DFT (r2SCAN) gives Al$_8$Cu$_4$Pr (I4/mmm, #139) a plasma frequency ω$_p$ of 4.5 eV, an rms Fermi velocity of 0.71 ×10⁶ m/s, an Allen–Dynes logarithmically averaged phonon energy of 22 meV, a coupling-weighted RMS phonon energy of 27 meV, an electron-phonon coupling constant λ times mean square phonon energy of 180 meV² and a phonon energy at which the cumulative electron-phonon coupling λ(ω) reaches half its total of 22 meV.